{"compound": "hydroxylated MgO(111), with 13.1 bridging OH per nm²", "system": "surface Mg atom (bonded to 5 O, and to O of the adsorbate; 1.1 Å below the adsorbate-free surface's top heavy atom; one of 3 alike) beside reacted atomic O (turned into HO2 (with OH from the slab, on Mg)), coverage 1.09 per nm²", "method": "HSE06 ΔSCF on r²SCAN+rVV10 geometries", "remark": "other products may be lower", "Mg 2p3/2 chemical shift referenced to the substrate's own Mg 2p3/2 line [eV]": 0.12}